r2SCAN meta-GGA run on orthorhombic CaSc2S4 (Pnma) (remark: no self-trapped carrier was found) finished: self-trapped hole (STH) binding energy = 0.00 eV
r2SCAN meta-GGA run on Y4PtCu3 (Pmm2) finished: formation energy per atom = -0.53 eV per atom